Computed values

Crystal  Space group  Case  Theory  Remark  ΔE_sub [eV]
Ag2Na3Cl5  C2/m  Mg substitutional on Na (site 1 of 2), 1 in 9  PET-OMAD-S (machine-learned potential)  -  0.59
Te2S  C2  P substitutional on Te, 1 in 16  PBE+D3(BJ)  doubtful: it includes the strain energy of another functional's geometry  0.44
Cd3Se2Te  P21  P substituting for Se (site 1 of 2), 1 in 8  GGA-PBEsol  -  1.85
BaGa4Se7  Pc  Sb substituting for Se (site 7 of 7), 1 in 14  GGA-PBEsol  doubtful  1.91
Al2AgCo  P4/mmm  Pb substitutional on Al, 1 in 16  r²SCAN  -  2.56
Rb3CuO2  P21/c  Ba substituting for Rb (site 2 of 3), 1 in 12  MACE-MPA-0 (machine-learned potential)  -  -1.19
NaCl-type tin monophosphide  -  Ni substitutional on P, 1 in 16  GGA-PBE  doubtful: it includes the strain energy of another functional's geometry  0.38
PtCuAl4  I422  Fe substituting for Al, 1 in 16  MACE-MPA-0 (machine-learned potential)  -  0.97
Ti4NbN5  C2/m  O substituting for N (next to 2 Nb and 4 Ti), 1 in 15  GGA-PBEsol  -  -1.42
Hf4CN2  I-4m2  Zr substitutional on Hf (4-fold site), 1 in 20  MACE-MPA-0 (machine-learned potential)  -  0.06
Ca3BN3  P4/mmm  Si substituting for N (next to 1 B), 1 in 12  GGA-PBEsol  -  4.70
lithium thioantimonite (Li3SbS3)  R-3  Zn substitutional on Sb, 1 in 4  GGA-PBEsol  -  0.22